Computed values

| Crystal | Space group | Case | Method | Exfoliation energy in HSE06+MBD-FI [meV/Å²] |
|---|---|---|---|---|
| Ge₂As₂Se₅ | P-3m1 | scheme: MBD-FI, parts: layers | HSE06+MBD-FI | 11.0 |
| Au₂Se₃O₁₀ | Cmc2₁ | scheme: MBD-FI, parts: layers | HSE06+MBD-FI (on r2SCAN+rVV10's structures) | 25.3 |